Computed values

## Al2 Cu1 Pt3 (P4/mmm, No. 123)
r2SCAN+SOC results
remark: doubtful: it includes the strain energy of another functional's geometry
E<sub>form</sub>: -0.8 eV/atom